First-principles data

bare TiN(100), reaction Mo(PhEt)2 → Mo(PhEt)* + PhEt* (Mo(PhEt)2 = bis(ethylbenzene)molybdenum) at a full inhibitor layer of ethanol (bound by EtOH → C2H5O* + ½ H2; 6.7 per nm²), less one molecule per cell,, 1.78 nm² cell, gas at 10 Pa by transition-state theory on r2SCAN+rVV10 (remark: not checked against measurements; from a constrained structure, not a true saddle; with estimated vibrations) -> log10 of the forward prefactor in s⁻¹ at 250 °C, with the adsorbed state as the initial state 12.8, lg(k/s⁻¹) for the reaction starting from the adsorbed state, 250 °C -16.4
dried amorphous SiO2, with strained, exposed Si and 1.4 free OH per nm², reaction Hf(NMe2)4 → HfC4H12N2* + C2H6N* + C2H6N* (Hf(NMe2)4 = tetrakis(dimethylamido)hafnium) at a full inhibitor layer of butanethiol (bound by BuSH → C4H9S* + H*; 0.7 per nm²), 1.45 nm² cell, gas at 10 Pa by transition-state theory on r2SCAN+rVV10 (remark: not checked against measurements; an unconfirmed saddle; one patch of a glass that a learned potential made; the slab has a lower form; with estimated vibrations) -> log10 of the forward prefactor in s⁻¹ at 250 °C, with the adsorbed state as the initial state 13.1, lg(k/s⁻¹) for the reaction starting from the adsorbed state, 250 °C 3.7
Ru (0001), bare, reaction Ta(NMe2)5 → Ta(NMe2)4* + NMe2* (Ta(NMe2)5 = pentakis(dimethylamido)tantalum) at a full inhibitor layer of aniline (bound by aniline → C6H6N* + ½ H2; 1.9 per nm²), 1.57 nm² cell, gas at 10 Pa by transition-state theory on r2SCAN+rVV10 (remark: not checked against measurements; with estimated vibrations) -> log10 of the forward prefactor in s⁻¹ at 250 °C, with the adsorbed state as the initial state 9.0, lg(k/s⁻¹) for the reaction starting from the adsorbed state, 250 °C -8.3